optB88-vdW//r²SCAN+rVV10 gives the reaction O-H* + Hf(NEtMe)4 → O-Hf(NEtMe)3* + HNEtMe (Hf(NEtMe)4 = tetrakis(ethylmethylamido)hafnium) on monoclinic HfO2(-111) hydroxylated to 2.3 OH/nm² at terminal sites and 2.3 OH/nm² at bridging sites (slab cell with a surface area of 1.31 nm²) (remark: r2SCAN+rVV10 missed its lab check on barriers) a barrier height measured from the adsorbed state of 0.23 eV and a transition-state energy relative to the separated reactants of -2.03 eV.
transition-state theory on rev-vdW-DF2//r²SCAN+rVV10 predicts that the reaction O-[C3H9Si]* + TiI4 → O-TiI3* + [C3H9Si]I at a full inhibitor layer of (dimethylamino)trimethylsilane (bound by SiMe3(NMe2) + H* → SiC3H9* + C2H7N; 2.8 per nm²), less one molecule per cell, on amorphous SiO2 with 4.1 OH/nm² (supercell area 1.45 nm², p_gas = 10 Pa) (remark: not checked against measurements; one patch of a glass that a learned potential made; the slab has a lower form; with estimated vibrations) has a log k (base 10, k in s⁻¹) for the surface reaction from the adsorbed state at 400 °C of -3.7.
rev-vdW-DF2//r²SCAN+rVV10 gives the reaction MoCl5 → MoCl4* + Cl* at a full inhibitor layer of pinacolborane (bound by HBpin → BC6H12O2* + ½ H2; 2.7 per nm²), less one molecule per cell, on clean tungsten (110) surface (slab cell with a surface area of 1.48 nm²) (remark: not checked against measurements; other bonds change too) an energy change of reaction from isolated reactants to adsorbed products of -7.09 eV.
optB88-vdW//r²SCAN+rVV10 predicts that the reaction [C8H18O3P]* + Mo(CO)6 → [C8H18O3P]Mo(CO)5* + CO at a full inhibitor layer of octylphosphonic acid (bound by OctPO3H2 → PC8H18O3* + ½ H2; 5.0 per nm²) on bare TiN(100) surface (slab cell with a surface area of 1.78 nm²) (remark: not checked against measurements; from a constrained structure, not a true saddle) has a transition-state energy relative to the separated reactants of 3.40 eV and a barrier height measured from the adsorbed state of 3.97 eV.
transition-state theory on rev-vdW-DF2//r²SCAN+rVV10 predicts that the reaction HfCp(NMe2)3 → C11H22HfN3* + H* (by C-H scission; HfCp(NMe2)3 = (cyclopentadienyl)tris(dimethylamido)hafnium) at a full inhibitor layer of octylphosphonic acid (bound by OctPO3H2 → PC8H18O3* + ½ H2; 5.7 per nm²), less one molecule per cell, on clean ruthenium (0001) surface (supercell area 1.57 nm², p_gas = 10 Pa) (remark: not checked against measurements; from a constrained structure, not a true saddle; the final products' energy is unknown; the inhibitors move aside, over an unknown barrier; the reference layer relaxed to a lower form; with estimated vibrations) has a lg(r_net / s⁻¹) per site, competing pathways excluded, T = 150 °C of -85.3, a lg(r_net / s⁻¹) per site, competing pathways excluded, T = 250 °C of -70.3 and a lg(r_net / s⁻¹) per site, competing pathways excluded, T = 350 °C of -60.1.
transition-state theory on optB88-vdW//r²SCAN+rVV10 gives the reaction Ru(tmm)(CO)3 → Ru(CO)3* + tmm* (Ru(tmm)(CO)3 = tricarbonyl(trimethylenemethane)ruthenium) at a full inhibitor layer of (dimethylamino)trimethylsilane (bound by SiMe3(NMe2) → SiC5H14N* + ½ H2; 1.9 per nm²), less one molecule per cell, on clean copper (110) surface (supercell area 1.08 nm², p_gas = 10 Pa) (remark: not checked against measurements; from a constrained structure, not a true saddle; with estimated vibrations) an Arrhenius activation energy of the reaction from the adsorbed state at 250 °C of 0.83 eV, a log k (base 10, k in s⁻¹) for the surface reaction from the adsorbed state at 250 °C of 5.1, a log10(k_−1/s⁻¹) for the reverse step at 250 °C of 2.1 and a log10 of forward reaction events per site per second at 250 °C, disregarding the reverse reaction of 4.1.